Simulation summary

Task: estimate the r2SCAN+rVV10 result for monoclinic SrCF (010) in C2/m (4.1 Å thick film).
Answer: surface energy σ 0.73 J m-2

Task: estimate the DFT-r2SCAN result for a neutral missing Pd atom in rhombohedral Ba2Pd6GaAs in R-3m (30-atom supercell, referenced to the pure elements).
Answer: defect formation energy 0.97 eV

Task: estimate the DD-RSH-CAM result for S on the Cl site (site 2 of 2) in rhombohedral RbYIn2Cl6 in R3 (site fraction 1/24) (remark: doubtful).
Answer: theoretical largest energy gap near the Fermi level 2.324 eV

Task: estimate the DFT (LDA) result for hexagonal MgYCu in P-62m.
Answer: electronic DOS in a window of about ±0.4 eV centered on the Fermi energy 0.859 states/eV per atom

Q: What does rVV10 give for Cl on the O site (2-fold site) in monoclinic KN2O2SF5 in P2_1/m (site fraction 1/8)?
A: The total spin magnetic moment of the cell is 1 μB and the maximum atom-resolved spin moment is 0.320 μB.

Task: estimate the DFT-PBEsol result for monoclinic Ti2NiAs (010) in P2_1/m (3.6 Å thick film).
Answer: electronic DOS in a window of about ±0.2 eV centered on the Fermi energy 1.331 states/eV per atom

Task: estimate the r2SCAN+SOC result for Sc5Ti3N8 in R-3m.
Answer: electronic DOS in a window of about ±0.4 eV centered on the Fermi energy 0.263 states/eV per atom

Q: What does DFT-r2SCAN give for monoclinic Ba5Mg4In4 in C2/m?
A: The ΔEf is -0.37 eV atom⁻¹.

Task: estimate the DFT-r2SCAN result for a neutral missing Pd atom in orthorhombic PdAu in Pmma (32 atoms per supercell).
Answer: electronic DOS in a window of about ±0.4 eV centered on the Fermi energy 0.810 states/eV per atom

Task: estimate the DFT-PBEsol result for the (10-10) surface of CdZn2S3 in P31m (11.7 Å film).
Answer: ionisation energy 5.98 eV

Task: estimate the DFT-HSE06 result for a neutral Sr antisite on the Ca site (site 2 of 3) in monoclinic SrCa5Ag6 in P2/m (24 atoms per supercell).
Answer: electronic DOS in a window of about ±0.4 eV centered on the Fermi energy 0.592 states/eV per atom

Task: estimate the DFT-r2SCAN result for Si substituting for N (next to 1 Al, 4 Sc and 1 Y) in YSc2AlN4 in Cmmm (1 in 16).
Answer: substitution energy E_sub 7.13 eV